* In$_2$Pd$_4$YBa (#187): r²SCAN interband imaginary permittivity ε″ at 0.5 eV 77, interband imaginary permittivity ε″ at 0.75 eV 40, interband imaginary permittivity ε″ at 1 eV 20, interband imaginary permittivity ε″ at 1.25 eV 11, interband imaginary permittivity ε″ at 1.5 eV 9.5, interband imaginary permittivity ε″ at 2 eV 8.7
* Zr$_2$RhTe$_4$ (#12): r2SCAN+rVV10 interband imaginary permittivity ε″ at 3 eV 10, interband imaginary permittivity ε″ at 5 eV 7.9
* Al$_3$MgLa$_5$ (#193): r²SCAN interband imaginary permittivity ε″ at 3 eV 8.0, interband imaginary permittivity ε″ at 5 eV 6.5
* SnBa$_3$Sb$_2$O$_9$ (#164): r²SCAN interband imaginary permittivity ε″ at 0.5 eV 16, interband imaginary permittivity ε″ at 0.75 eV 33, interband imaginary permittivity ε″ at 1 eV 9.4, interband imaginary permittivity ε″ at 1.25 eV 2.9, interband imaginary permittivity ε″ at 1.5 eV 1.2, interband imaginary permittivity ε″ at 2 eV 1.4
* Ta$_5$ZrC$_5$ (#12): r²SCAN interband imaginary permittivity ε″ at 0.5 eV 56, interband imaginary permittivity ε″ at 0.75 eV 39, interband imaginary permittivity ε″ at 1 eV 31, interband imaginary permittivity ε″ at 1.25 eV 26, interband imaginary permittivity ε″ at 1.5 eV 22, interband imaginary permittivity ε″ at 2 eV 19
* ZnNi$_3$Ca$_2$Si$_4$ (#115): r²SCAN interband imaginary permittivity ε″ at 3 eV 8.0, interband imaginary permittivity ε″ at 5 eV 7.6
* ZnPdRhSr$_2$ (#44): r²SCAN interband imaginary permittivity ε″ at 3 eV 9.0, interband imaginary permittivity ε″ at 5 eV 3.5
* AuV$_3$C$_2$ (#194): r²SCAN interband imaginary permittivity ε″ at 0.5 eV 63, interband imaginary permittivity ε″ at 0.75 eV 37, interband imaginary permittivity ε″ at 1 eV 42, interband imaginary permittivity ε″ at 1.25 eV 53, interband imaginary permittivity ε″ at 1.5 eV 40, interband imaginary permittivity ε″ at 2 eV 22
* CaYPd4In2 (P-6m2): r²SCAN interband imaginary permittivity ε″ at 3 eV 7.6, interband imaginary permittivity ε″ at 5 eV 5.3
* GaNi$_4$Y (#187): r²SCAN interband imaginary permittivity ε″ at 0.5 eV 110, interband imaginary permittivity ε″ at 0.75 eV 61, interband imaginary permittivity ε″ at 1 eV 46, interband imaginary permittivity ε″ at 1.25 eV 34, interband imaginary permittivity ε″ at 1.5 eV 31, interband imaginary permittivity ε″ at 2 eV 19
* BiY$_3$Se$_2$ (#164): r2SCAN+rVV10 interband imaginary permittivity ε″ at 3 eV 6.9, interband imaginary permittivity ε″ at 5 eV 6.7
* Ni$_8$GeP$_2$ (#71): r²SCAN interband imaginary permittivity ε″ at 3 eV 9.7, interband imaginary permittivity ε″ at 5 eV 7.7
* Ti3AgC (Pm-3m): r²SCAN interband imaginary permittivity ε″ at 0.5 eV 9.4, interband imaginary permittivity ε″ at 0.75 eV 20, interband imaginary permittivity ε″ at 1 eV 26, interband imaginary permittivity ε″ at 1.25 eV 20, interband imaginary permittivity ε″ at 1.5 eV 20, interband imaginary permittivity ε″ at 2 eV 29
* AgPtPd$_2$ (#166): r²SCAN interband imaginary permittivity ε″ at 3 eV 11, interband imaginary permittivity ε″ at 5 eV 4.5
* AlMn$_2$C (#194): r²SCAN interband imaginary permittivity ε″ at 0.5 eV 36, interband imaginary permittivity ε″ at 0.75 eV 27, interband imaginary permittivity ε″ at 1 eV 26, interband imaginary permittivity ε″ at 1.25 eV 34, interband imaginary permittivity ε″ at 1.5 eV 22, interband imaginary permittivity ε″ at 2 eV 24
* Mg2AlSi2 (P-1): r²SCAN interband imaginary permittivity ε″ at 3 eV 28, interband imaginary permittivity ε″ at 5 eV 5.7
* Ni$_2$Hf$_3$Si$_3$ (#63): r²SCAN interband imaginary permittivity ε″ at 3 eV 14, interband imaginary permittivity ε″ at 5 eV 9.8
* InPd$_7$S$_2$ (#139): r²SCAN interband imaginary permittivity ε″ at 0.5 eV 48, interband imaginary permittivity ε″ at 0.75 eV 46, interband imaginary permittivity ε″ at 1 eV 44, interband imaginary permittivity ε″ at 1.25 eV 37, interband imaginary permittivity ε″ at 1.5 eV 31, interband imaginary permittivity ε″ at 2 eV 17
* La2HfPt4Si3 (P-4m2): r²SCAN interband imaginary permittivity ε″ at 3 eV 12, interband imaginary permittivity ε″ at 5 eV 9.9
* Ga$_2$Zn$_2$LaCa (#164): r²SCAN interband imaginary permittivity ε″ at 3 eV 9.6, interband imaginary permittivity ε″ at 5 eV 8.5
* V$_3$Nb$_3$Sb$_2$ (#25): r²SCAN interband imaginary permittivity ε″ at 0.5 eV 85, interband imaginary permittivity ε″ at 0.75 eV 55, interband imaginary permittivity ε″ at 1 eV 42, interband imaginary permittivity ε″ at 1.25 eV 46, interband imaginary permittivity ε″ at 1.5 eV 38, interband imaginary permittivity ε″ at 2 eV 32
* La2NiGa7 (I41md): r²SCAN interband imaginary permittivity ε″ at 0.5 eV 91, interband imaginary permittivity ε″ at 0.75 eV 64, interband imaginary permittivity ε″ at 1 eV 40, interband imaginary permittivity ε″ at 1.25 eV 34, interband imaginary permittivity ε″ at 1.5 eV 28, interband imaginary permittivity ε″ at 2 eV 25
* InGd$_3$ (#221): r²SCAN interband imaginary permittivity ε″ at 3 eV 8.6, interband imaginary permittivity ε″ at 5 eV 7.0
* Cu$_2$MgCa (#62): r²SCAN interband imaginary permittivity ε″ at 3 eV 5.0, interband imaginary permittivity ε″ at 5 eV 2.7
* Rh$_9$MoV$_2$ (#160): r²SCAN interband imaginary permittivity ε″ at 0.5 eV 73, interband imaginary permittivity ε″ at 0.75 eV 63, interband imaginary permittivity ε″ at 1 eV 55, interband imaginary permittivity ε″ at 1.25 eV 59, interband imaginary permittivity ε″ at 1.5 eV 67, interband imaginary permittivity ε″ at 2 eV 64
* Zn$_2$Pd$_3$Hf$_2$ (#12): r²SCAN interband imaginary permittivity ε″ at 0.5 eV 86, interband imaginary permittivity ε″ at 0.75 eV 55, interband imaginary permittivity ε″ at 1 eV 37, interband imaginary permittivity ε″ at 1.25 eV 28, interband imaginary permittivity ε″ at 1.5 eV 20, interband imaginary permittivity ε″ at 2 eV 15
* IrMoNb$_2$ (#123): r²SCAN interband imaginary permittivity ε″ at 0.5 eV 52, interband imaginary permittivity ε″ at 0.75 eV 46, interband imaginary permittivity ε″ at 1 eV 36, interband imaginary permittivity ε″ at 1.25 eV 32, interband imaginary permittivity ε″ at 1.5 eV 51, interband imaginary permittivity ε″ at 2 eV 36
* GaNi$_4$Sc (#65): r²SCAN interband imaginary permittivity ε″ at 3 eV 12, interband imaginary permittivity ε″ at 5 eV 6.9
* Co2Ni3 (I4/mmm): r²SCAN interband imaginary permittivity ε″ at 3 eV 13, interband imaginary permittivity ε″ at 5 eV 4.0
* La5Cu4As4O4Cl2 (I4/mmm): r²SCAN interband imaginary permittivity ε″ at 3 eV 7.8, interband imaginary permittivity ε″ at 5 eV 4.4
* Ga$_4$Au$_2$Ba$_3$ (#12): r²SCAN interband imaginary permittivity ε″ at 0.5 eV 49, interband imaginary permittivity ε″ at 0.75 eV 35, interband imaginary permittivity ε″ at 1 eV 25, interband imaginary permittivity ε″ at 1.25 eV 24, interband imaginary permittivity ε″ at 1.5 eV 20, interband imaginary permittivity ε″ at 2 eV 11
* Mg$_3$LaGe$_2$ (#12): r²SCAN interband imaginary permittivity ε″ at 0.5 eV 66, interband imaginary permittivity ε″ at 0.75 eV 42, interband imaginary permittivity ε″ at 1 eV 26, interband imaginary permittivity ε″ at 1.25 eV 18, interband imaginary permittivity ε″ at 1.5 eV 19, interband imaginary permittivity ε″ at 2 eV 20